First-principles data

Crystal & Space group & System & Functional & Remark & Result & experiment \\
\hline
Ti2MoGe6(0 0 1) slab & C222 & 20.1 Å film & r²SCAN+rVV10 & - & work function 4.05 eV & - \\
WV2O6 & P42/mnm & (001) surface, 4.3 Å film & HSE & - & magnetic moment 0.44 μB per atom & - \\
FePt5 & P4/mmm & - & r²SCAN & - & magnetic moment 0.73 μB per atom & - \\
AlCl3 & R-3 & 2D form, 4 layers & r²SCAN+D3(BJ) & - & cleavage energy 0.20 J/m² & - \\
Ag2InBS4(1 0 0) slab & I-4 & 8.3 Å film & HSE & - & ionization energy 5.93 eV & - \\
Co3OsGa & Cm & - & PBEsol+SOC & - & density of states within about 0.4 eV of the Fermi level 1.234 states/eV per atom; largest spin moment on one atom 0.284 μB; largest orbital moment on one atom, in size 0.018 μB; energy of mixing from Os4Ga and Co4Ga in the I4/m structure 6.634 meV/atom & - \\
Sr2Cu3O5(1 0 0) slab & Cmmm & 3.9 Å film & HSE & - & density of states within about 0.2 eV of the Fermi level 0.306 states/eV per atom & - \\
Co2NiCu5 & Pmm2 & - & r²SCAN & - & lattice constant a 2.492 Å; lattice constant b 4.104 Å; lattice constant c 8.746 Å & - \\
V3GaN & Cmcm & neutral V vacancy (site 1 of 2), 30-atom cell, from the pure elements & GGA-PBEsol & - & formation energy 2.35 eV & - \\
Mg2WO5 & Cmcm & fluorine substitutional on oxygen (FO) (3-fold site), 1 in 30 & r²SCAN+D3(BJ)-ATM & - & net spin moment of the cell 1 μB; largest spin moment on one atom 0.398 μB & - \\
MnCoPtAl(1 1 0) slab & F-43m & 8.4 Å film & DFT-LDA & doubtful & spin polarisation near the Fermi level -16.32 % & - \\
Ca2LaGa6 & P6/mmm & - & HSEsol & - & calculated band gap 0.00 eV & - \\
Fe2Zr2CSi2 & C2/m & (100) surface, 4.0 Å film & MVS & - & work function 4.04 eV & - \\
FePd2Cu & P4/mmm & neutral palladium vacancy defect (VPd), 32-atom cell & GGA-PBEsol & - & mean outward shift of the defect site's first shell of neighbours -0.047 Å; largest shift of a host atom 0.063 Å & - \\
CdZn5Se4Te2 & Cm & mercury substitutional on zinc (HgZn) (site 5 of 5), 1 in 15 & HSE & doubtful: it includes the strain energy of another functional's geometry & substitution energy 1.05 eV & - \\
Y2ScN3(0 1 0) slab & Immm & 7.1 Å film & r²SCAN+SOC & - & ionization energy 3.32 eV & - \\
TaPt & Pmma & - & r²SCAN+D3(BJ) & - & density of states within about 0.4 eV of the Fermi level 0.710 states/eV per atom & - \\
POF & P21 & neutral fluorine vacancy defect (VF), 36-atom cell & r²SCAN+D4 & - & net spin moment of the cell 1 μB; largest spin moment on one atom 0.200 μB & - \\
Nb2VFe & P4/mmm & - & PBEsol+DMFT & - & largest lasting moment of a d shell in the paramagnet 0.391 μB; largest instantaneous moment of a d shell 1.836 μB; mass enhancement of the quasiparticles 1.390 & - \\
ZrAgSn2 & P4/mmm & - & GGA-PBEsol & - & density of states within about 0.4 eV of the Fermi level 0.514 states/eV per atom & - \\
ZrSnS3Se & Pmn21 & - & rMS-RPBEl & doubtful & hole mass (harmonic mean over directions) 0.491 m_e & - \\
Nb2Ru & P-3m1 & - & MS-PBEl & - & density of states within about 0.2 eV of the Fermi level 0.439 states/eV per atom & - \\
TiPtCuAl & F-43m & - & optB88-vdW & - & density of states within about 0.2 eV of the Fermi level 0.412 states/eV per atom; mean Fermi velocity 2.664 10⁵ m/s & - \\
Ca2MnTaO6 & P21/m & - & EV93 & - & magnetic moment 0.40 μB per atom & - \\
Ni2MnIn & Fm-3m & - & GGA-PBEsol & - & lattice constant a 5.959 Å & a = 6.071 Å (L2_1, X-ray diffraction) \\
Ni6Cu5Al & Immm & (001) surface, 10.7 Å film & r²SCAN+rVV10 & - & work function 4.88 eV & - \\
WMo3 & Fm-3m & Fe substituting for Mo (next to 8 Mo), 1 in 24 & r²SCAN & doubtful: the moment doesn't fit the electron count, so bands are partly filled on this k-mesh & net spin moment of the cell 3.631 μB; largest spin moment on one atom 3.090 μB & - \\
Mn2TiSe4(0 1 0) slab & Cm & 5.2 Å film & HISS & doubtful: it includes the strain energy of another functional's geometry & surface energy 0.47 J/m² & - \\
Hf2Ni2AlSb(1 0 0) slab & I-42d & 10.5 Å film & HISS+SOC & - & ionization energy 4.14 eV & - \\
Mg3Y3CuZn2(10-10) slab & P-62m & 12.8 Å film & r²SCAN & - & mean distance to the nearest neighbour 2.842 Å; distance between the film's outermost nuclei 11.38 Å; shortest distance between two atoms 2.714 Å & - \\
Zn2GeSiN4 & I-4 & Bi substituting for Ge, 1 in 4 & WC & doubtful: the moment doesn't fit the electron count, so bands are partly filled on this k-mesh & net spin moment of the cell 0.779 μB; largest spin moment on one atom 0.116 μB & - \\
Sr2Ca2Bi2S(1 0 0) slab & I4/mmm & 10.3 Å film & WC & - & electron affinity 2.08 eV & - \\